* pristine surface of amorphous InGaZnO4, C atom (in C10H30N5Ta; bonded to 3 H and N; one of 10 alike) of reacted Ta(NMe2)5 (split into C8H24N4Ta (on Ga and O) and C2H6N (on Ga)), areal coverage of 0.86 per square nanometer: r2SCAN on r2SCAN+rVV10 geometries (remark: one small patch, and a learned potential made the glass; other products may be lower) net Bader charge of the carbon atom in the ground state 0.34 e, Bader charge of C with the core hole (hole charge included) -0.74 e, screening electrons gained by the adsorbate with the core hole (Bader count, which overstates charge transfer) 0.11, range of initial-state C 1s core-level shifts among like atoms (max − min) 0.38 eV
* pristine Mo(110), C atom (in C6H18N3Ti; bonded to 3 H and N; C-N 1.44 Å) of the adsorbed product of the step Ti(NMe2)4 → Ti(NMe2)3* + NMe2*, areal coverage of 0.89 per square nanometer: r2SCAN on r2SCAN+rVV10 geometries (remark: the product may have lower forms; the hole is probably overscreened in this small cell) Bader charge of C with the core hole (hole charge included) -0.73 e, screening electrons gained by the adsorbate with the core hole (Bader count, which overstates charge transfer) 0.66